Task: estimate the HSE06//r2SCAN+rVV10 result for the reaction 1/2 Br2(g) → Br(surface) on initially bare InP(110), after adsorbing 16.3 Br per nm² (1.47 nm² cell) (remark: r2SCAN+rVV10 missed its lab check on metals; a lower structure may exist; a rebuilt layer, which a real surface needn't reach).
Answer: average reaction energy from zero to this coverage -1.01 eV and mean reaction energy between 12.2 nm⁻² and this coverage -0.55 eV

Q: What does RPBE//r2SCAN+rVV10 give for the reaction H2O(g) → O(surface) + H2(g) on initially bare Si-Co-Si-trilayer-terminated CoSi2(111) after adsorption of 3.6 O per nm² (A = 1.10 nm² per surface cell) (remark: not checked against measurements; a rebuilt layer, which a real surface needn't reach)?
A: The average reaction energy from zero to this coverage is -0.76 eV.

Q: What does (RPA+rSE)@PBEsol//r2SCAN+rVV10 give for the reaction HF(g) → HF(surface, split or whole) on 4H-SiC(000-1) surface with every top C atom bearing one H, once 2.0 HF/nm² have been adsorbed (A = 0.98 nm² per surface cell) (remark: r2SCAN+rVV10 missed its lab check on metals; a rebuilt layer, which a real surface needn't reach; on the hexagonally stacked one of this polytype's two terraces)?
A: The average reaction energy from zero to this coverage is -0.90 eV.

Task: estimate the r2SCAN+rVV10 result for the reaction HF(g) → HF(surface, split or whole) on (10-10) face of β-Si3N4 (4.5 NH2 + 4.5 NH per nm²) after adsorption of 4.5 HF per nm² (A = 1.32 nm² per surface cell) (remark: not checked against measurements).
Answer: average reaction energy from zero to this coverage -1.54 eV and mean reaction energy between 3.0 nm⁻² and this coverage -1.47 eV

Task: estimate the rev-vdW-DF2//r2SCAN+rVV10 result for the reaction I(g) → I(surface) on initially unpassivated, dimerized silicon (100) in the buckled p(2×2) structure, after adsorbing 3.4 iodine atoms per nm² (A = 1.18 nm² per surface cell) (remark: r2SCAN+rVV10 missed its lab check on metals).
Answer: average reaction energy from zero to this coverage -2.98 eV

Q: What does r2SCAN+rVV10 give for the reaction H2O(g) → O(surface) + H2(g) on Ge(111), with one H on each top Ge atom, after adsorbing 7.2 O per nm² (1.25 nm² cell) (remark: this method missed its lab check on metals)?
A: The average reaction energy from zero to this coverage is -0.10 eV.

Task: estimate the RPBE//r2SCAN+rVV10 result for the reaction H2S(g) → S(surface) + H2(g) on initially bare Ir(100), after adsorbing 0.9 S per nm² (1.18 nm² cell) (remark: r2SCAN+rVV10 missed its lab check).
Answer: average reaction energy from zero to this coverage -2.25 eV

Q: What does rev-vdW-DF2//r2SCAN+rVV10 give for the reaction Br(g) → Br(surface) on initially bare Rh(111), after adsorbing 4.0 Br per nm² (0.75 nm² cell) (remark: r2SCAN+rVV10 missed its lab check; r2SCAN+rVV10's magnetism here may be an artefact)?
A: The average reaction energy from zero to this coverage is -3.35 eV.

Q: What does rev-vdW-DF2//r2SCAN+rVV10 give for the reaction N(surface) + 3 HF(g) → 3 F(surface) + NH3(g) on initially bare (10-10) surface of GaN after replacing 2.0 N per nm² with 3 F each (A = 0.99 nm² per surface cell) (remark: not checked against measurements)?
A: The average reaction energy from zero to this coverage is -3.50 eV and the mean reaction energy between 1.0 nm⁻² and this coverage is -3.20 eV.

Q: What does rev-vdW-DF2//r2SCAN+rVV10 give for the reaction OH(surface) + HCl(g) → Cl(surface) + H2O(g) on reconstructed SrO-terminated tetragonal SrTiO3(001) after hydroxylation, with bridging OH on two Sr and lattice OH, in which 5.0 OH per nm² have been replaced by Cl (A = 1.21 nm² per surface cell) (remark: not checked against measurements; a rebuilt layer, which a real surface needn't reach)?
A: The average reaction energy from zero to this coverage is -0.73 eV and the mean reaction energy between 3.3 nm⁻² and this coverage is -0.44 eV.

Q: What does rev-vdW-DF2//r2SCAN+rVV10 give for the reaction 1/2 O2(g) → O(surface) on initially bare Ta(110), after adsorbing 26.1 O per nm² (0.92 nm² cell) (remark: r2SCAN+rVV10 missed its lab check; a rebuilt layer, which a real surface needn't reach)?
A: The average reaction energy from zero to this coverage is -4.39 eV and the mean reaction energy between 19.6 nm⁻² and this coverage is -3.71 eV.